Calculated properties

With r2SCAN, we obtain for interstitial I in W (Pm-3n) (most stable site, I next to 9 W, host W displaced off the lattice sites) a minimum I-W distance of 2.42 Å and an I–vacancy distance (vacancy on the nearest ideal W site) of 0.92 Å.